compound  space group  system  method  result
monoclinic Cd4HgS4Se  Cm, monoclinic  neutral V_S center (site 2 of 4), 30-site supercell  HSE06 hybrid DFT  computed maximum gap around the Fermi energy 1.495 eV; computed gap between the highest occupied and lowest unoccupied levels 1.495 eV
tetragonal YRu2GeP  I4mm, tetragonal  -  r2SCAN meta-GGA  lattice parameter along the a axis 4.125 Å; unit-cell edge length c 9.730 Å
(010) orthorhombic HfGeO4 surface  P21212, orthorhombic  film thickness 10.0 Å  DFT-LDA  valence band maximum below the vacuum level 6.8 eV
(100) tetragonal AlBN2 surface  P-4m2, tetragonal  film thickness 7.0 Å  PET-OMat-S (machine-learned potential)  surface energy γ 1.9 J m-2
corundum-type Ti2O3  R-3c, rhombohedral  Au_Ti center, x_Au = 6.25%  PBEsol+DMFT  largest local d moment surviving at long times in the paramagnet 0.564 μB; maximum equal-time d-shell moment 1.411 μB
ZrNb2MoN4  P3m1  neutral N vacancy (next to 3 Mo and 3 Nb), 32-atom cell, from the pure elements  SevenNet-0 (machine-learned potential)  defect formation enthalpy ΔH_f 0.6 eV
(10-11) trigonal CaZn2Sb2 surface  P-3m1, trigonal  film thickness 10.2 Å  r2SCAN meta-GGA  valence band maximum below the vacuum level 4.1 eV
Ga2AlPSb2  P1  -  HSE06 hybrid DFT  computed maximum gap around the Fermi energy 0.925 eV; computed gap between the highest occupied and lowest unoccupied levels 0.925 eV